Computed values

According to r2SCAN+rVV10, monoclinic PS2 (space group C2) has an atomic volume of 23 Å^3/atom.
According to r2SCAN, orthorhombic intermetallic ScTi2Al3 (space group Imma) has an atomic volume of 17 Å^3/atom.
According to r2SCAN, tetragonal intermetallic Mn5Pd4Au (space group P4/mmm) has an atomic volume of 15 Å^3/atom.
According to r2SCAN+rVV10, rhombohedral RbNa2PuBr6 (rubidium sodium plutonium bromide) (space group R3) has an atomic volume of 34 Å^3/atom.